First-principles data

* low-density amorphous InGaZnO4 (5.53 g/cm³), Ga atom (bonded to 4 O; 3.67 Å from the defect) at interstitial H (charge +1; as a hydroxyl; nearest metals Zn at 2.3 Å, Ga at 2.5 Å, In at 2.6 Å, Zn at 2.8 Å and In at 2.9 Å): r²SCAN (remark: such values missed their lab check; a learned potential made the glass) quadrupole coupling C_Q of ⁷¹Ga -19.4 MHz, field-gradient asymmetry η 0.62
* amorphous Ga2O3, Ga atom (bonded to 5 O; 3.98 Å from the defect) at interstitial H (charge -1; as a hydroxyl; nearest metals Ga at 2.4 Å, Ga at 2.7 Å, Ga at 2.8 Å, Ga at 2.9 Å and Ga at 3.1 Å): r²SCAN (remark: such values missed their lab check; a learned potential made the glass; metals trap two of the electrons, and in HSE06 such forms are almost never as stable as charge +1) quadrupole coupling C_Q of ⁷¹Ga 24.3 MHz, field-gradient asymmetry η 0.68
* amorphous indium-gallium oxide (1:1 In:Ga), Ga atom (bonded to 5 O; 2.49 Å from the defect) at interstitial H (charge +1; as a hydroxyl; nearest metals Ga at 2.3 Å, Ga at 2.3 Å, Ga at 2.5 Å, Ga at 2.9 Å and In at 3.2 Å): r²SCAN (remark: such values missed their lab check; a learned potential made the glass) quadrupole coupling C_Q of ⁷¹Ga 19.2 MHz, field-gradient asymmetry η 0.39
* In-Ga-Zn oxide (amorphous, 1:3:6 metal atomic ratio), Ga atom (with a share of the trapped electrons; neighbours O at 1.86, 1.89 and 1.90 Å; nearest metal Ga at 2.51 Å; 1.67 Å from the defect) at an O vacancy (charge 0; the missing O was bonded to 1 In, 2 Ga and 1 Zn; nearest metals Ga at 1.7 Å, Ga at 1.7 Å, Zn at 1.8 Å, In at 2.7 Å and Ga at 3.2 Å): HSE06 on r2SCAN geometries (remark: such values missed their lab check; a learned potential made the glass) quadrupole coupling C_Q of ⁷¹Ga -10.6 MHz, field-gradient asymmetry η 0.67
* amorphous In-Ga-Zn oxide (In:Ga:Zn = 2:1:3), Ga atom (bonded to 4 O at 1.80 to 1.86 Å), defect-free, quenched sample 1: HSE06 on r2SCAN geometries (remark: such values missed their lab check; a learned potential made the glass) quadrupole coupling C_Q of ⁷¹Ga -11.2 MHz
* In-Ga-Zn oxide (amorphous, 4:1:1 metal atomic ratio), Ga atom (bonded to 5 O; 3.62 Å from the defect) at interstitial H (charge -1; as a hydroxyl; nearest metals In at 2.6 Å, In at 2.6 Å, Zn at 2.7 Å, In at 2.8 Å and In at 2.8 Å): LAK on r2SCAN geometries (remark: such values missed their lab check; a learned potential made the glass; metals trap two of the electrons, and in HSE06 such forms are almost never as stable as charge +1) quadrupole coupling C_Q of ⁷¹Ga -13.8 MHz
* In-Ga-Zn oxide (amorphous, 4:2:3 metal atomic ratio), Ga atom (bonded to 4 O at 1.83 to 1.90 Å) (the lower in coupling of 2 such), defect-free, quenched sample 3: r²SCAN (remark: such values missed their lab check; a learned potential made the glass; the sign means little, as η is near 1) quadrupole coupling C_Q of ⁷¹Ga 8.4 MHz, field-gradient asymmetry η 1
* In-Ga-Zn oxide (amorphous, 2:1:1 metal atomic ratio), Ga atom (bonded to 4 O; 3.01 Å from the defect) at an O vacancy holding two H (charge +2; as one H on metal and a hydroxyl; the missing O was bonded to 1 In, 1 Ga and 1 Zn; nearest metals Ga at 1.8 Å, Zn at 2.1 Å, In at 2.1 Å, Ga at 3.0 Å and Zn at 3.6 Å): LAK on r2SCAN geometries (remark: such values missed their lab check; a learned potential made the glass; includes a lasting rearrangement of the glass) quadrupole coupling C_Q of ⁷¹Ga 24.6 MHz
* In-Ga-Zn oxide (amorphous, 1:3:2 metal atomic ratio), Ga atom (bonded to 5 O; to 6 O without the defect; 2.77 Å from the defect) at an O vacancy holding two H (charge +2; as one H on metal and a hydroxyl; the missing O was bonded to 1 In, 1 Ga and 2 Zn; nearest metals Ga at 1.7 Å, Zn at 2.1 Å, Zn at 2.3 Å, In at 2.8 Å and Ga at 3.5 Å): HSE06 on r2SCAN geometries (remark: such values missed their lab check; a learned potential made the glass) quadrupole coupling C_Q of ⁷¹Ga 13.8 MHz
* amorphous In-Ga oxide (In:Ga = 1:2), Ga atom (bonded to 4 O; to 5 O without the defect; 2.51 Å from the defect) at interstitial H (charge -1; as a hydroxyl; nearest metals Ga at 2.5 Å, In at 2.6 Å, Ga at 2.7 Å, In at 2.7 Å and In at 3.5 Å): r²SCAN (remark: such values missed their lab check; a learned potential made the glass; metals trap two of the electrons, and in HSE06 such forms are almost never as stable as charge +1; includes a lasting rearrangement of the glass) quadrupole coupling C_Q of ⁷¹Ga 25.4 MHz, field-gradient asymmetry η 0.83
* In-Ga-Zn oxide (amorphous, 1:4:1 metal atomic ratio), Ga atom (bonded to 4 O; 3.59 Å from the defect) at interstitial H (charge -1; as H on metal; nearest metals Ga at 1.6 Å, Zn at 2.5 Å, Ga at 2.7 Å, In at 2.9 Å and In at 3.3 Å): r²SCAN (remark: such values missed their lab check; a learned potential made the glass; usually not the lowest form at this charge) quadrupole coupling C_Q of ⁷¹Ga 17.9 MHz, field-gradient asymmetry η 0.39
* amorphous gallium-zinc oxide (5:1 Ga:Zn), Ga atom (bonded to 5 O; 3.53 Å from the defect) at an O vacancy holding one H (charge +1; as H on metal; the missing O was bonded to 3 Ga; nearest metals Ga at 2.0 Å, Ga at 2.4 Å, Ga at 2.5 Å, Ga at 3.1 Å and Zn at 3.5 Å): HSE06 on r2SCAN geometries (remark: such values missed their lab check; a learned potential made the glass; the sign means little, as η is near 1) quadrupole coupling C_Q of ⁷¹Ga 9.2 MHz